Compound  Space group  Functional  Result
Y₈AgGe₅  I4̄, tetragonal  DFT (r2SCAN)  elastic constant (C16) -10.1 GPa
CsUP3O11  P21/c  DFT (r2SCAN)  elastic constant (C11) 102 GPa; elastic constant (C12) 19.3 GPa; elastic constant (C13) 36.7 GPa; elastic constant (C22) 45.8 GPa; elastic constant (C23) 30.7 GPa; elastic constant (C33) 67.8 GPa